Simulation summary

AM05 gives hexagonal RhPt (P-6m2) (remark: without LO-TO splitting) a maximum zone-center phonon frequency (no LO-TO splitting) of 220 cm⁻¹.
PET-OMat-S (machine-learned potential) gives rhombohedral ZnMg3O4 (R-3m) (under uniaxial strain of -0.5% in the [0001] direction) a volume per atom of 9.8 Å^3/atom.
DFT-LDA gives tetragonal InNi6W (P4/mmm) a formation energy per atom of -0.14 eV per atom.
hybrid DFT (HSE06) predicts that cubic SnMoW6 (Pm-3) has a formation energy per atom of 0.31 eV per atom.
PET-OMAD-S (machine-learned potential) predicts that tetragonal Ca4GeSe5 (I4) has a formation energy per atom of -1.67 eV per atom.
DFT (PBEsol) gives trigonal Ga2Cu2TiMg (P-3m1) an incompressibility of 96 GPa.
rVV10 predicts that trigonal Ga2Mg2S5 (P-3m1) has a lowest q = 0 optical phonon frequency ν_opt (minus sign if imaginary) of 40.57 cm⁻¹.
DFT (r2SCAN) predicts that tetragonal Ru2VMg (P4/mmm) has a (ρλ)_ab of 8.430 10⁻¹⁶ Ω m² and a bulk resistivity × MFP, c direction of 16.41 10⁻¹⁶ Ω m².
hybrid DFT (HSE06) gives Mn2RuSi (F-43m) a volume per atom of 13.6 Å^3/atom.
DFT (PBEsol) predicts that Sn5S4Te (R-3m) (on the lattice of Pb5S4Te) has a lowest q = 0 optical phonon frequency ν_opt (minus sign if imaginary) of -83.05 cm⁻¹.
AM05 predicts that cubic GaZnCoCu (F-43m) has a N(E) within ~0.2 eV of EF of 0.603 states/eV per atom, a Fermi velocity averaged over the Fermi surface of 5.015 10⁵ m/s, a spin polarization near the Fermi level of -8.32 % and a maximum site-projected spin moment of 0.200 μ_B.
DFT (r2SCAN) gives tetragonal MgCs2I2Cl2 (I4/mmm) (under uniaxial strain of -2.25% in the [100] direction) a lattice parameter c of 18.59 Å, a density of 3.923 g/cm3, a nearest-neighbor distance averaged over all atoms of 2.975 Å, a d_min(Cl–first shell) of 2.598 Å, a longest Cl–neighbour distance in the first coordination sphere of 2.693 Å and an average transverse strain of 0.787 %.